First-principles data

a C dangling bond (backed by three Si) near the interface of SiO2 on the polar faces of 4H-SiC (model 4), 0.8 Å into the 4H-SiC from interface 2, the C face, (000-1), of 4H-SiC against SiO2, total charge 0, reaction: C• + H2 → C-H + H by RPBE (remark: one path at one site in one model; the same calculation in HSE06 missed its lab check) → ΔE$_{IS}$ vs. DB⁰ + H$_{2}$(g) 0.63 eV, transition-state energy relative to the isolated neutral dangling bond and gas-phase H$_{2}$ 1.22 eV, E$_{FS}$ relative to neutral DB + H$_{2}$(g) 0.78 eV, energy of the separated products relative to the separated reactants 0.44 eV
Si DB with three O nearest neighbours near the Si(001)/SiO$_{2}$ interface (model #4), 3.8 Å into the amorphous SiO2 from interface 1, total charge 0, reaction: Si• + H2 → Si-H + H by HISS (remark: one path at one site in one model; the same calculation in HSE06 missed its lab check) → ΔE$_{IS}$ vs. DB⁰ + H$_{2}$(g) 0.14 eV, transition-state energy relative to the isolated neutral dangling bond and gas-phase H$_{2}$ 0.55 eV, E$_{FS}$ relative to neutral DB + H$_{2}$(g) 0.30 eV, energy of the separated products relative to the separated reactants 0.19 eV
germanium dangling bond with three silicon neighbors near the interface between SiO$_{2}$ and relaxed Si$_{0.75}$Ge$_{0.25}$(001), 0.5 Å into the Si0.75Ge0.25 from interface 2, total charge 0, reaction: Ge• + H2 → Ge-H + H by RPBE (remark: one path at one site in one model; the same calculation in HSE06 missed its lab check) → ΔE$_{IS}$ vs. DB⁰ + H$_{2}$(g) 0.11 eV, energy of the separated products relative to the separated reactants 1.63 eV
near-interface N dangling bond back-bonded to two Si for Si$_{3}$N$_{4}$ on polar Al$_{0.25}$Ga$_{0.75}$N faces, 5.2 Å into the amorphous Si3N4 from interface 1, the metal face, (0001), of Al0.25Ga0.75N against Si3N4, total charge 0, reaction: N• + H2 → N-H + H by r²SCAN (remark: one path at one site in one model; not checked against measurements) → ΔE$_{IS}$ vs. DB⁰ + H$_{2}$(g) 0.39 eV, transition-state energy relative to the isolated neutral dangling bond and gas-phase H$_{2}$ 1.03 eV, E$_{FS}$ relative to neutral DB + H$_{2}$(g) 0.32 eV, energy of the separated products relative to the separated reactants 0.32 eV
a Si dangling bond (backed by two Si and one O) near the interface of Hf0.5Zr0.5O2/SiO2 on Si(001), 0.5 Å into the Si from interface 4, the lower (001) face of Si against SiO2, total charge 0, reaction: Si• + H2 → Si-H + H by r²SCAN (remark: one path at one site in one model; the released atom ends up bonded, not free; the same calculation in HSE06 missed its lab check) → ΔE$_{IS}$ vs. DB⁰ + H$_{2}$(g) -0.17 eV, transition-state energy relative to the isolated neutral dangling bond and gas-phase H$_{2}$ 0.91 eV, E$_{FS}$ relative to neutral DB + H$_{2}$(g) -0.53 eV, energy of the separated products relative to the separated reactants 1.02 eV
dangling bond on a silicon atom with two nitrogen and one oxygen nearest neighbors, in the vicinity of the Si$_{2}$N$_{2}$O/Si(001) interface, 3.5 Å into the amorphous Si2N2O from interface 1, total charge 0, reaction: Si• + H2 → Si-H + H by r²SCAN (remark: one path at one site in one model; not checked against measurements) → ΔE$_{IS}$ vs. DB⁰ + H$_{2}$(g) 0.59 eV, transition-state energy relative to the isolated neutral dangling bond and gas-phase H$_{2}$ 0.83 eV, E$_{FS}$ relative to neutral DB + H$_{2}$(g) 0.75 eV, energy of the separated products relative to the separated reactants 0.58 eV